Computed values

compound; space group; system; functional; d_NN(Sr–N) at q = +1 [angstrom]; off-center displacement of Sr (charge state +1) [angstrom]; d_NN(Sr–N) at q = 0 [angstrom]; off-center displacement of Sr (charge state 0) [angstrom]; d_NN(Sr–N) at q = -1 [angstrom]; off-center displacement of Sr (charge state -1) [angstrom]
YAl3N4; Cm, #8; substitutional strontium on the aluminum site, ordered-alloy cell, site 2a, N coordination number 4, mean interatomic distance to these N atoms 1.96 Å; DD-RSH-CAM; 2.34; 0.32; 2.37; 0.28; 2.39; 0.05